Computed values

WC run on Pd7Hg in Fm-3m finished: calculated electronic band gap = 0.00 eV
DFT-HSE06 run on Pt5SnSb in #123, external pressure of 12 GPa finished: calculated electronic band gap = 0.00 eV